Simulation summary

Sc3GaN (Pm-3m, no. 221); isotropic Eliashberg theory in r²SCAN; superconducting temperature by isotropic Eliashberg theory: 0.0 K
Y3Mg5 (Cmmm, no. 65); isotropic Eliashberg theory in r²SCAN; superconducting temperature by isotropic Eliashberg theory: 0.0 K